DFT results

Q: What does HSE06 give for Ti on Hf's site next to a vacancy of Hf in HfO2 [Pca21] (remark: the host may rearrange around Ti_Hf–v_Hf(0); Ti_Hf–v_Hf can rearrange into a lower defect; v_Hf(0) can rearrange into a lower defect; the host may rearrange around v_Hf(0); v_Hf can rearrange into a lower defect)?
A: The binding energy (positive if they attract) (Ti_Hf(0) + v_Hf(0) → Ti_Hf–v_Hf(0)) is 0.51 eV.